Calculated properties

## adsorbed CrO2Cl2 on bare Cu(111), not dissociated, surface concentration 1.14E14 cm-2
vdW-DF2 results
shortest bond length between an O atom of the adsorbate and an Cu atom of the surface: 2.04 angstrom

## diamond(100) slab with F surface coverage of 4.0 atoms per square nanometre, built from the bare (2×1) surface with symmetric dimers, reaction 1/2 F2(g) → F(surface), simulation cell with a 1.01 nm² cross-section parallel to the surface
HSE06//r2SCAN+rVV10 results
remark: r2SCAN+rVV10 missed its lab check on metals; r2SCAN+rVV10's magnetism here may be an artefact
mean differential reaction energy over the range from zero to this coverage: -3.92 eV
mean energy change of the reaction on going from 2.0 nm⁻² to this coverage: -3.92 eV

## C2H6 adspecies on the Si termination of NbSi2(10-12)
rev-vdW-DF2 results
C–H bond length in the adsorbate: 1.10 angstrom
r(C–C) within the adsorbate: 1.53 angstrom

## amorphous Hf2Si2O5N2, reaction Hf-O + H2O → Hf-OH + H-O of one molecule with one Hf-O bond, at one 2.21 Å bond picked for a low transition state, with the attacked Hf bonded to 6 O, and the leaving O to 3 Hf at angles of 99° and 137° to the bond
PBE0-D3(BJ) on r2SCAN+rVV10 geometries results
remark: a learned potential made the glass; the attacked bond doesn't fully break
calculated Γ-point band gap of the cell at the transition state: 5.01 eV
calculated Γ–Γ gap of the periodic cell in the product configuration: 5.02 eV

## amorphous In-Sc-O (In:Sc = 5:1)
DD-RSH-CAM (Thomas-Fermi range) results
remark: a learned potential made the glass; not checked against measurements; this method's gaps are too wide, to judge by measurements on In-Ga-Zn oxides; larger cells give narrower gaps
calculated band gap counting localised tail states as part of the bands: 3.77 eV

## hydroxylated HfO2 (monoclinic) (-111), 2.3 terminal + 2.3 bridging OH/nm^2, reaction O-Hf(NMe2)3* → O-HfH(NMe2)2* + MeN=CH2 (β-hydride elimination; following O-H* + Hf(NMe2)4 → O-Hf(NMe2)3* + HNMe2; the grafted Hf is bonded to two O of the surface), cell cross-section 1.31 nm² parallel to the surface
rev-vdW-DF2//r2SCAN+rVV10 results
remark: not checked against measurements; the saddle may be that of another motion
activation energy: 1.89 eV
reverse barrier height with respect to the products in their adsorbed state: 0.23 eV
overall energy barrier including desorption (largest rise from any state to a later one): 2.36 eV

## amorphous In-Ga-O with In:Ga = 3:1, O atom (bonded to 3 In and 1 Ga; 3.00 Å from the defect) at an O vacancy holding one H (charge -1; as H on metal; the missing O was bonded to 3 In and 1 Ga; nearest metals Ga at 1.3 Å, In at 1.7 Å, In at 2.6 Å, In at 2.6 Å and In at 3.7 Å)
HSE06 on r2SCAN geometries results
remark: such values missed their lab check; a learned potential made the glass; metals trap two of the electrons, and in HSE06 such forms are almost never as stable as charge +1
¹⁷O NMR quadrupolar coupling parameter C_Q: 2.99 MHz

## (101) surface of α-cristobalite SiO2 with a single-silanol density of 4.9 nm⁻², O atom (in Cl3GaHHfO2; bonded to H and Ga; accepting an H bond from O) of the adsorbed product of the step Ga-O-H* + HfCl4 → Ga-O-HfCl3* + HCl (earlier: GaMe3 binds at O-H and loses Me as CH4, then H2O replaces the grafted group's Me with OH, releasing CH4 (twice)), coverage = 0.61/nm2
r2SCAN+rVV10 results
remark: the product may have lower forms
d(O–H): 0.96 angstrom
d(O–Ga): 1.79 angstrom
H···A hydrogen-bond length (accepted from O): 1.83 angstrom
vertical offset Δz from the highest non-H atom of the pre-adsorption surface: 1.6 angstrom